[r2SCAN+rVV10//rev-vdW-DF2] sublimation Li8(OtBu)8(s) → Li8(OtBu)8(g), molecular crystal, space group I-4, 1 formula unit per primitive cell (remark: the same calculation in rev-vdW-DF2 missed its lab check on differences between like compounds; the crystal's structure is less sure, from a coarse mesh): E_sub (no ZPE or thermal corrections) = 181.3 kJ mol⁻¹, ΔH_sub(298 K) = 178.6 kJ mol⁻¹
[r2SCAN-D4//rev-vdW-DF2] solid W(C5H5)(CF3)(CO)3 (CF3 has SMILES F[C-](F)F), molecular crystal, space group P1, 1 formula unit per primitive cell, hypothetical packing copied from the Mo analogue (remark: the same calculation in rev-vdW-DF2 missed its lab check on differences between like compounds): E_sub (no ZPE or thermal corrections) = 94.7 kJ mol⁻¹, ΔH_sub(298 K) = 89.7 kJ mol⁻¹, D4 dispersion correction to the static sublimation energy = 48.5 kJ mol⁻¹
[rev-vdW-DF2] solid Zr(C5Me5)(iPr-famd)Cl2, molecular crystal, space group P212121, 4 formula units per primitive cell, an ordered model of a disordered crystal (remark: this method missed its lab check on differences between like compounds; this functional's sublimation energies depend on the pseudopotentials): E_sub (no ZPE or thermal corrections) = 133.3 kJ mol⁻¹, enthalpy of sublimation at 298 K, estimated as the static sublimation energy minus 2RT = 128.3 kJ mol⁻¹, E(unrelaxed isolated molecule) − E(crystal per molecule) = 138.3 kJ mol⁻¹, molecular relaxation energy (gas-phase minimum minus isolated molecule at its crystal geometry) = -5.0 kJ mol⁻¹
[rev-vdW-DF2] solid-phase In(acac)3 (acac = acetylacetonate), molecular crystal, space group P21/c, 4 formula units per primitive cell, hypothetical packing copied from the Cr analogue (remark: this method missed its lab check on differences between like compounds; this functional's sublimation energies depend on the pseudopotentials): E_sub (no ZPE or thermal corrections) = 141.4 kJ mol⁻¹, ΔH_sub(298 K) = 137.1 kJ mol⁻¹, E(unrelaxed isolated molecule) − E(crystal per molecule) = 150.6 kJ mol⁻¹, molecular relaxation energy (gas-phase minimum minus isolated molecule at its crystal geometry) = -9.3 kJ mol⁻¹
[PBE0-D4//rev-vdW-DF2] solid Sn(C10H21N2)(hmds) (C10H21N2 has SMILES CC(C)(C)N=CC[N-]C(C)(C)C), molecular crystal, space group P-1, 2 formula units per primitive cell, an ordered model of a disordered crystal (remark: the same calculation in rev-vdW-DF2 missed its lab check on differences between like compounds): E_sub (no ZPE or thermal corrections) = 113.5 kJ mol⁻¹, enthalpy of sublimation at 298 K, estimated as the static sublimation energy minus 2RT = 108.5 kJ mol⁻¹, D4 dispersion correction to the static sublimation energy = 129.3 kJ mol⁻¹
[PBE0-D4//rev-vdW-DF2] solid Si2H6O (SMILES [SiH3]O[SiH3]), molecular crystal, space group P212121, 4 formula units per primitive cell (remark: the same calculation in rev-vdW-DF2 missed its lab check on differences between like compounds): E_sub (no ZPE or thermal corrections) = 47.5 kJ mol⁻¹, ΔH_sub(298 K) = 41.6 kJ mol⁻¹, D4 dispersion correction to the static sublimation energy = 46.3 kJ mol⁻¹
[r2SCAN+rVV10//rev-vdW-DF2] sublimation Ga2(NHtBu)2H4(s) → Ga2(NHtBu)2H4(g), molecular crystal, space group Pccn, 4 formula units per primitive cell (remark: the same calculation in rev-vdW-DF2 missed its lab check on differences between like compounds): E_sub (no ZPE or thermal corrections) = 94.6 kJ mol⁻¹, enthalpy of sublimation at 298 K, estimated as the static sublimation energy minus 2RT = 89.6 kJ mol⁻¹
[PBE0-D4//rev-vdW-DF2] solid Ti(C11H23N2)2Cl2 (C11H23N2 has SMILES CCCCC(=NC(C)C)[N-]C(C)C), molecular crystal, space group Pccn, 4 formula units per primitive cell (remark: the same calculation in rev-vdW-DF2 missed its lab check on differences between like compounds): E_sub (no ZPE or thermal corrections) = 137.3 kJ mol⁻¹, enthalpy of sublimation at 298 K, estimated as the static sublimation energy minus 2RT = 132.4 kJ mol⁻¹, D4 dispersion correction to the static sublimation energy = 143.2 kJ mol⁻¹